HSE06 predicts that Cu3PSe3S (Pmn21) has a calculated least direct gap of 1.39 eV and a calculated band gap with spin-orbit coupling of 1.36 eV.
r2SCAN+rVV10 predicts that Sr₂PN₃ (Cmce) has a net magnetic moment of 0.0 μB/atom.